| Crystal | Space group | lab value | Functional | Remark | Result |
|---|---|---|---|---|---|
| Fe3As2P4 | Pnnm, No. 58 | - | r2SCAN | - | volume per atom 13 Å³/atom |
| BaSrTc2O6 | Fm-3m | - | r2SCAN | - | highest magnetic moment on any atom 1.48 Bohr magnetons; saturation magnetisation μ_0M_s 0.00 T; energy by which FM order is favored over the best competing order -427 meV per magnetic atom |
| ScLuLi2O4 | P2/c, No. 13 | - | PBE0 | - | PBE0 band gap 6.78 eV |
| cubic perovskite NbEuO3 | - | - | PBE | - | highest magnetic moment on any atom 6.79 Bohr magnetons; saturation magnetisation μ_0M_s 1.20 T; magnitude of the spin polarisation P at the Fermi energy 16 %; energy by which FM order is favored over the best competing order 2 meV per magnetic atom |
| CdBaH4 | Cc, No. 9 | - | r2SCAN | - | magnetic moment per atom 0.0 μ_B/atom |
| Eu6N3I2Cl | P-3m1, No. 164 | - | r2SCAN | - | B_0 54 GPa |
| ThCuKS3 | Cmcm, No. 63 | - | r2SCAN | - | r2SCAN high-frequency relative permittivity 5.15 |
| LuZrCo2Si6 | Amm2 | - | r2SCAN | - | magnetic moment per atom 0.0 μ_B/atom |
| Ti2CsICl4 | C2/m, No. 12 | - | r²SCAN linear response | - | magnon bandwidth from linear-response theory 119 meV; Weiss temperature from linear-response exchange parameters -259 K; spin-wave velocity (linear response) 51.4 km s⁻¹ |
| N2S3Cl | P-1 | - | HSE06 | - | calculated direct band gap 1.77 eV |
| TmMg8 | P-31m | - | r2SCAN | 4f levels left out | calculated band gap E_g 0.0 eV |
| hexagonal Na3P | P63/mmc | formation enthalpy -32 kcal/mol (Na3As type) | PBE | - | formation energy -0.4 eV/atom |